DFT results

amorphous mixed oxide of indium, gallium and zinc in the atomic proportions 5:1:3, O atom (neighbours Zn at 1.90 Å (which has 4 O), Zn at 2.01 Å (4 O), Zn at 2.03 Å (4 O), In at 2.29 Å (5 O); 3.36 Å from the defect) at an O vacancy (charge +2; the missing O was bonded to 2 In and 2 Zn; nearest metals In at 2.1 Å, Zn at 2.4 Å, In at 2.6 Å, Zn at 2.8 Å and Zn at 2.8 Å), smeared by 1 eV, energy axis anchored to the peak position measured for ZnO
functional: r2SCAN with half a core hole
remark: such values missed their lab check; a learned potential made the glass; includes a lasting rearrangement of the glass
O K-edge absorption threshold (taken at a cross-section of 0.25 Mb): 531.54 eV
center of gravity of the O K-edge absorption from 528 to 548 eV: 538.73 eV
O K-edge XANES peak energy (peak 1 of 4): 533.7 eV
photon energy of O K-edge absorption peak 2 of 4: 536.8 eV
E_peak (O K-edge absorption, peak 3 of 4): 542.7 eV
4th peak energy in O K-XANES (of 4 peaks): 546.6 eV